Computed values

1. LaAuBi₂ intermetallic [P4/nmm], Ba substitutional on La, 1/8 substitution: SOGGA N(E) within ~0.4 eV of EF 0.447 states/eV per atom
2. Hf₂S (dihafnium sulfide) [P6₃/mmc], Te substitutional on S, 1/8 substitution: LDA N(E) within ~0.4 eV of EF 0.476 states/eV per atom
3. GaB₄P₅ [R3m]: GFN1-xTB (tight binding) (remark: doubtful: the average over energy may be far from the value at the Fermi level itself, and can even change the other way) N(E) within ~0.4 eV of EF 0.029 states/eV per atom
4. Ta4N5 [I4/m], Ca substituting for Ta, 6.25% Ca: r²SCAN N(E) within ~0.4 eV of EF 0.192 states/eV per atom
5. Pt₇Ag intermetallic [Fm3̄m], neutral H in an interstitial position, 32-atom supercell: TASK N(E) within ~0.4 eV of EF 1.032 states/eV per atom
6. YIrGa [Pnma]: LDA N(E) within ~0.4 eV of EF 0.592 states/eV per atom
7. MgAuCu₂ intermetallic [P4/mmm], neutral Mg on the Au site, 32-atom supercell: r²SCAN N(E) within ~0.4 eV of EF 0.295 states/eV per atom
8. Cu₉AlIn₂ intermetallic [Immm]: vdW-DF3-opt2 N(E) within ~0.4 eV of EF 0.262 states/eV per atom